Calculated properties

the Ti impurity in a Σ3 [1-10](112) symmetric tilt boundary of FCC Ir (on Ir sites, solute coverage 1.38 atoms/nm²) was studied in PBEsol + Landauer transport (remark: the same calculation in r2SCAN missed its lab check on pure metals' clean boundaries; the solute hardly binds there; the solute's site lies off the boundary plane; may not be converged), where its specific resistance added to the clean boundary's equals 0.082 fΩ m², its specific resistance equals 0.644 fΩ m², its mean electron reflection probability equals 56.4 % and its Landauer conductance per area equals 0.8763 ×10¹⁵ S/m².